First-principles data

TiO2 (structure type: anatase), epitaxial (112) film, +0.5% in-plane biaxial strain, C2/c symmetry by r2SCAN+rVV10 (remark: not checked against measurements) -> mean bond length of Ti 1.947 Å, shortest bond of Ti 1.930 Å, effective coordination number of Ti 6, largest displacement of Ti from its ideal site 0.01 Å, largest displacement of O from its ideal site 0.01 Å
e + GeH(C2H3) → GeH⁻ + C2H3 (dissociative attachment, gas phase) by ωB97M-V//ωB97X-D3(BJ) (remark: not checked against measurements) -> thermochemical threshold energy at 0 K 2.08 eV
amorphous InGaZnO4 generated with a cooling rate of 3 K/ps, O atom (bonded to 1 In, 2 Ga and 1 Zn; 3.20 Å from the defect) at an O vacancy holding one H (charge -1; as H on metal; the missing O was bonded to 3 In; nearest metals In at 1.6 Å, In at 2.1 Å, In at 2.2 Å, Ga at 2.9 Å and Ga at 3.5 Å) by r2SCAN meta-GGA (remark: not checked against measurements; a learned potential made the glass; metals trap two of the electrons, and in HSE06 such forms are almost never as stable as charge +1; without the cell's charged background, about 0.2 eV higher per unit of positive charge; with the core hole its sign may differ) -> initial-state O 1s binding-energy shift (relative to its element's mean in the defect-free film) 0.92 eV, initial-state O 1s binding-energy shift (relative to the same atom without the defect) 0.15 eV
gas-phase dissociative electron attachment e⁻ + MgCl(NHMe) → MgCl⁻ + NHMe by r2SCAN-D4//ωB97X-D3(BJ) (remark: not checked against measurements) -> thermochemical threshold energy at 0 K 1.46 eV
a free-standing (110) film of 6 cation layers cut from tetragonal (P42/nmc) Hf0.5Zr0.5O2, indexed on a 3.6 × 3.6 × 5.2 Å cell, Hf and Zr in alternate planes, with 2 × (O added as a peroxide) on each face per 26 Å² cell by one-shot HSE06 on r2SCAN+rVV10 orbitals and geometries (remark: not checked against measurements; it may have no barrier to the lower form; only metastable) -> surface energy (mean of both faces, relative to the crystal and free O2 at 0 K) 2.15 J/m2, energy relative to the bulk monoclinic (P21/c) phase and free O2 at 0 K 711.4 meV per cation, energy change from the bare film (per O added as a peroxide, taking up O2, negative if favorable) 0.273 eV, change in ionisation energy from the bare film (from the bulk band edge, mean of both faces) 1.42 eV
SrTiO3 perovskite with 2 Y on Sr sites and 1 strontium vacancy per 8 f.u., minimum-energy arrangement among those tried, cell and ions relaxed to zero stress, Pmm2 by r2SCAN+rVV10 (remark: not checked against measurements) -> effective coordination number of Y 8, largest displacement of Y from its ideal site 0.76 Å, mean bond length of Ti 1.925 Å, shortest bond of Ti 1.821 Å, effective coordination number of Ti 5.2, largest displacement of Ti from its ideal site 0.23 Å
t-phase ZrO2 (space group P42/nmc) with 12.5 cation% In and 12.5 cation% Nb, zero stress, one Zr24In4Nb4O64 special quasirandom structure (SQS) by r2SCAN+rVV10 (remark: this method missed its lab check) -> energy relative to the polar Pca21 phase 19.9 meV per formula unit
gas-phase reaction In(OEt) → In + OEt by PBE0-D3(BJ) (remark: not checked against measurements; spin-orbit coupling is treated only roughly) -> bond dissociation enthalpy at 298 K 315.0 kJ/mol, reaction entropy at 298 K and 1 bar 124 J/(mol K)
Σ25 (534)[11-2] symmetric tilt grain boundary in bcc W by PBEsol+SOC + Landauer transport (remark: the same calculation in r2SCAN missed its lab check) -> specific resistance 1.43 fΩ m², mean electron reflection probability 52.9 %, Landauer conductance per area 0.3709 ×10¹⁵ S/m²
gas-phase dissociative electron attachment e⁻ + CoCl2(PMe3) → CoCl(PMe3)⁻ + Cl by ωB97M-V//ωB97X-D3(BJ) (remark: not checked against measurements; a ground state's spin is unsure) -> thermochemical threshold energy at 0 K 3.29 eV
step in which adsorbed CH2NC(CH3)NC and adsorbed O react to give adsorbed CHNC(CH3)NC and adsorbed OH on Ir(111) by harmonic transition-state theory on optB88-vdW//rev-vdW-DF2 (remark: the same calculation in rev-vdW-DF2 missed its lab check on barriers) -> log10 of the forward rate constant in s⁻¹ (200 °C, per site at unit coverages) 3.0, log10 of the forward rate constant in s⁻¹ (300 °C, per site at unit coverages) 4.7, log10 of the forward rate constant in s⁻¹ (400 °C, per site at unit coverages) 5.9, log10 of the backward rate constant in s⁻¹ (300 °C, per site at unit coverages) 5.5
isolated neutral Ni–W atom pair, lowest state found, classical two-body scattering using the repulsive portion of V(R), COM collision energy by scalar-relativistic MP2 (remark: not checked against measurements; less sure, as one determinant describes the pair poorly; far from CCSD(T), as second order isn't enough) -> momentum-transfer cross section (at 100 eV) 3.94 Å², momentum-transfer cross section (at 300 eV) 2.64 Å²